- self-diffusion in pure bulk molybdenum: RPBE+D4 (remark: the same calculation in r2SCAN missed its lab check; its dispersion energy is unsure) migration barrier of the Mo vacancy 1.16 eV